DFT results

compound  system  theory  remark  σ$_{Bader}$(Ir, bottom) [e/nm²]  net charge per unit area of the TaN from Bader analysis [e/nm²]  net Bader charge per unit area of the upper Ir [e/nm²]
the fcc Ir(111) / 15 atomic planes of Ta-terminated rock-salt TaN(111) / fcc Ir(111) junction  listed from the bottom up, matched at 4:3:4 surface cells, strained by up to 0.7%, each crystal's close-packed rows turned from the last one's by 30° then 30°, the two leads aligned  r²SCAN  an idealized interface; a lower structure may exist  -7.6  15.2  -7.6